formula & symmetry & case & method & E$_f$ [eV] \\
\hline
monoclinic Ba$_2$ZrTiO$_6$ & Cm, monoclinic & point defect $\mathrm{Cu_{i}}^{×}$, 30-atom cell, chemical potentials of the pure elements & r2SCAN+rVV10 & 4.88 \\